Computed values

copper in Fm3̄m, substitutional Al-S pair (both on Cu sites), 2.83 Å pair in a 108-site cell, parent sites 2.53 Å apart, 4 host atoms common to both first shells; r2SCAN (remark: this method missed its lab check on indium's pairs in Cu and Ag); binding energy (positive if they attract): -0.112 eV